Computed values

crystal & space group & case & theory & remark & highest stable charge q [e] & lower limit of the stable charge states [e] \\
\hline
rhombohedral Bi2Se3 & R-3m & Br on Se's site, on the 6c site with 3 Bi neighbours at a mean 2.85 Å & DD-RSH-CAM & a further charge may be stable; this method missed its lab check & 1 & 0.00 \\
ordered Ga0.875Al0.125As & F-43m, no. 216 & substitutional titanium on the gallium site, ordered alloy, 24g Wyckoff site, 4-fold As coordination, average bond length 2.46 Å & DD-RSH-CAM & this method missed its lab check & 1 & -1 \\
monoclinic As2Se3 & - & interstitial silver atom & r2SCAN+rVV10 with HSE06 band edges & a lower state may be missing & 1 & -1 \\
wurtzite InN & P63mc & interstitial K & HSE06 hybrid DFT & a lower state may be missing; this method missed its lab check & 1 & 0.00 \\
ordered Mg0.5Zn0.5Se & P-4m2, no. 115 & substitutional gadolinium on the magnesium site, alloy with ordered site occupancies & HSE06 hybrid DFT & this method missed its lab check & 1 & 0.00 \\
ordered AlSb0.125As0.875 & F-43m, no. 216 & interstitial gold atom, alloy with ordered site occupancies & HSE06 hybrid DFT & a lower state may be missing; a further charge may be stable; this method missed its lab check & 1 & -1 \\